Calculated properties

| Crystal | Space group | Case | Functional | net spin magnetisation per cell [Bohr magnetons] | Maximum atom-resolved spin moment [Bohr magnetons] |
|---|---|---|---|---|---|
| BeZnSe2 | Pna21 | Bi substituting for Se (site 1 of 2), 1 in 16 | MS-PBEl | 0.998 | 0.272 |